Calculated properties

[HSE06] Ba3SrCu4O6 in P1: density = 4.883 g/cm³, mean distance to the nearest neighbour = 1.990 Å, lattice constant a = 6.923 Å, lattice constant b = 6.932 Å, lattice constant c = 6.883 Å, mean distance from Ba to its 3 nearest neighbours = 2.559 Å
[PBEsol] Sc4ZrRh5 in P4/mmm, Hf-for-Zr substitution (Hf_Zr), 1 of 4 replaced: substitution energy = -0.21 eV
[HSE06] BaCaTa2O6 in P4/mmm, neutral O monovacancy (V_O) (2-fold site), pure-element reservoirs, 30-atom supercell (remark: doubtful: it includes the strain energy of another functional's geometry): formation energy = 4.92 eV
[HISS] Cd2Mn3O8 in C2/m (remark: not the ground state): magnetic moment = 0.69 μB/atom
[AM05] ScZrS(100) in P4/nmm, 7.2 Å thick film: calculated band gap = 0.00 eV
[PET-OMat-S (machine-learned potential)] BaLa2Co in R-3m: bulk modulus = 18 GPa
[HSE06] Sc10Sb3Te3 in P-62m, Cl-for-Te substitution (Cl_Te), 1 of 6 replaced: density of states within about 0.4 eV of the Fermi level = 0.614 states/eV per atom
[r2SCAN] Ba2SrZn2Ga2(11-20) in R-3m, 4.5 Å thick film: mean distance to the nearest neighbour = 2.830 Å, distance between the film's outermost nuclei = 4.264 Å, shortest distance between two atoms = 2.532 Å
[optB88-vdW] Zn2Cd4S5Se in P1 (remark: doubtful: it includes the strain energy of another functional's geometry): energy of mixing from Zn6S5Se and Cd6S5Se in the C222 structure = 6.247 meV/atom
[PBEsol] Mg3GaSn4 in Pmmm, Zn substituting for Ga, 1 in 4 (remark: doubtful): density of states within about 0.4 eV of the Fermi level = 0.391 states/eV per atom
[PBEsol] Sr2CaPd4In3 in C222, Ba-for-Sr substitution (Ba_Sr), 1 of 6 replaced: density of states within about 0.4 eV of the Fermi level = 0.560 states/eV per atom
[MACE-MPA-0 (machine-learned potential)] In2Ga2AsSb3 in P3m1: lowest optical phonon at the zone centre (negative if imaginary) = 31.82 cm⁻¹
[r2SCAN] GdAlO3 perovskite(100), 10.6 Å thick film: magnetic moment = 1.40 μB/atom
[PBEsol] V9Ir in C2/m (remark: without LO-TO splitting): highest zone-center phonon = 308 cm-1
[r2SCAN] Zr2Hf4SeS in Amm2: transverse speed of sound in a polycrystal = 2.388 km/s, elastic Debye temperature = 294.1 K
[HSE03] La4AgAl in P4/mmm, neutral Ag-on-La antisite (next to 4 Ag, 1 Al and 9 La), 24-atom cell: density of states within about 0.4 eV of the Fermi level = 0.885 states/eV per atom
[PBEsol] Zr4NbGa3 in I4/mcm: volume = 18.7 Å³/atom
[LDA] La2AsTe(11-20) in R-3m, 11.0 Å thick film (remark: doubtful: it includes the strain energy of another functional's geometry): surface energy = 1.09 J/m2
[HSEsol] Ca3CoIn3Sn2 in P-62m, neutral antisite In on the Ca sublattice (In_Ca), 27-atom host supercell: density of states within about 0.4 eV of the Fermi level = 0.215 states/eV per atom
[HSE06] BaZrAs2O8 in C2/m, Sr-for-Ba substitution (Sr_Ba), 1 of 4 replaced: calculated widest gap near the Fermi level = 5.707 eV, calculated gap between filled and empty levels = 5.707 eV
[HSE06] theta-Al2O3, Nb-for-Al substitution (Nb_Al) (6-fold site), 1 of 12 replaced: substitution energy = 3.52 eV
[PET-MAD-S 1.6 (machine-learned potential)] MgTl2SiSe4 in I-42m: elastic constant C44 = 7.07 GPa, Poisson's ratio (Hill average) = 0.323, longitudinal speed of sound in a polycrystal = 2.667 km/s, transverse speed of sound in a polycrystal = 1.365 km/s, elastic Debye temperature = 151.7 K
[TASK] Ga2Al2NP3(010) in Cm, 9.1 Å thick film: electron affinity = 3.83 eV
[PBEsol] Pd5AuAl6 in P2/m: density of states within about 0.4 eV of the Fermi level = 0.290 states/eV per atom
[PBEsol] KNa2VSe4 in I-42m: formation energy = -0.89 eV/atom
[HSE06+D3(BJ)] W2TiMoSe8 in Cm, Nb-for-W substitution (Nb_W) (site 2 of 2), 1 of 4 replaced: substitution energy = -0.86 eV
[r²SCAN+SOC] Nb2WSi6 in C222: density of states within about 0.4 eV of the Fermi level = 0.280 states/eV per atom
[TASK] NaO2Cl(100) in C2/c, 11.6 Å thick film: electron affinity = 1.33 eV
[HSE06] YIr2P2, slab model of the (100) surface, slab thickness of about 8 Å, indexed in the ordered cell, Ir atoms nearest the surface replaced with Co: density of states within about 0.2 eV of the Fermi level = 0.303 states/eV per atom
[r2SCAN] ordered In0.2Ga0.8N in Imm2, Si-for-N substitution (Si_N) (next to 2 Ga and 2 In), 1 of 15 replaced: net spin moment of the cell = 1 μB, largest spin moment on one atom = 0.227 μB
[rVV10] Sc2FeCo3 in R-3m, Hf-for-Sc substitution (Hf_Sc), 1 of 8 replaced: density of states within about 0.4 eV of the Fermi level = 1.055 states/eV per atom, spin polarisation near the Fermi level = -29.67 %, net spin moment of the cell = 16.39 μB, largest spin moment on one atom = 2.074 μB
[SG4] CaMg5As4 in P-3m1, (11-20) surface, 6.4 Å film: calculated smallest direct gap = 0.633 eV